Simulation summary

| Formula | Space group | Case | Method | Computed widest gap near the Fermi level [eV] | Computed gap between filled and empty levels [eV] |
|---|---|---|---|---|---|
| monoclinic Ag4 Cd1 Ge2 S7 | Cc, No. 9 | Ga_Ge center (site 1 of 2), substituted fraction x = 1/4 | GGA-PBEsol | 0.601 | 0.000 |
| orthorhombic Ba1 Cu4 Se3 | Cmcm, No. 63 | - | HSE06 hybrid DFT | 0.682 | 0.682 |